First-principles data

We ran r2SCAN+D3(BJ) on a niobium-on-hafnium substitution (site 1 of 2) in monoclinic Hf₂ZrTaS₈ (P2/m) (1-in-4 replacement) and found that its substitution energy E_sub is 2.2 eV.